Ag2CdSnS4 (I-42m, tetragonal) / r2SCAN+rVV10 / shear modulus: 13 GPa / tensile modulus: 36 GPa